Simulation summary

Formula & Space group & System & Method & Remark & Result \\
\hline
AcOBr (100) surface & P4/nmm, no. 129 & 10.7 Å thick film & r2SCAN+D3(BJ)-ATM & - & ionization potential 5.5 eV \\
L12 Fe3Ni (111) surface & - & 8.0 Å thick film & optB86b-vdW & - & density of states within about 0.2 eV of the Fermi energy 1.303 states/eV per atom; spin polarization near the Fermi level -38.23 %; largest local magnetic moment (spin contribution) 2.651 μ_B \\
CdHgSnSiP4 & Ama2, no. 40 & - & r2SCAN meta-GGA & - & formation energy referenced to the Ama2 phases of Hg2SnSiP4 and Cd2SnSiP4 0.936 meV/atom \\
In4GaP4As (100) surface & Imm2, no. 44 & 8.2 Å thick film & DFT-LDA & - & CBM depth below vacuum 4.2 eV \\
Zr2TiAl & Fm-3m & Y substituting for Zr, 1 in 16 & PBEsol+DMFT & - & largest paramagnetic-state d-shell local moment at long times 1.333 μ_B; largest instantaneous d-shell magnetic moment 1.987 μ_B \\
Co3Pt5 (110) surface & P4/mmm, no. 123 & 9.5 Å thick film & HSEsol & - & calculated band-gap energy 0.0 eV \\
Y2CoAl & P4/mmm, no. 123 & - & OFR2 & doubtful: it includes the strain energy of another functional's geometry & formation energy per atom -0.3 eV atom⁻¹ \\
CuGaSi2O6 & R3, no. 146 & Cu_Ga^×, supercell of 40 atoms & HSE06 hybrid DFT & doubtful: the k-mesh, or the interpolation on it, may be too coarse & calculated occupied-unoccupied gap 0.056 eV \\
CaPdAlSi2 (100) surface & I-4m2, no. 119 & 8.1 Å thick film & HSE06 hybrid DFT & - & calculated band-gap energy 0.0 eV \\
VRu3 (10-10) surface & P6_3/mmc, no. 194 & 4.7 Å thick film & HISS & - & vacuum work function 4.5 eV \\
Ge2HfTiO6 (11-20) surface & R3m, no. 160 & 11.2 Å thick film & HSE06 hybrid DFT & - & mean distance to the closest neighbouring atom 1.839 Å; extent of the slab's atomic coordinates along the surface normal 13.87 Å; minimum atomic pair distance r_min 1.723 Å \\
Mg2NdSi2 & P4/mmm, no. 123 & - & r2SCAN meta-GGA & - & net magnetization 0.7 μ_B/atom \\
Ba6TiO8 & Fm-3m & - & SevenNet-l3i5+D3(BJ) (machine-learned potential) & - & shear modulus (VRH average) 41.60 GPa; VRH-averaged elastic modulus E 105.5 GPa; single-crystal elastic constant C11 137.2 GPa; single-crystal elastic constant C12 44.72 GPa; single-crystal elastic constant C44 38.78 GPa; highest Γ-point phonon frequency of the simulation cell 519.0 1/cm \\
CoPtZn2 & Fm-3m & (110) surface, 8.3 Å film & DFT (PBEsol) & - & net magnetization 0.3 μ_B/atom \\
YbAu3 (100) surface & Pmmn, no. 59 & 9.9 Å thick film & r2SCAN meta-GGA & - & γ_surf 0.9 J m⁻² \\
TiSe2O6 & P2_1/c, no. 14 & - & MS2 & doubtful: it includes the strain energy of another functional's geometry & formation energy per atom -1.6 eV atom⁻¹ \\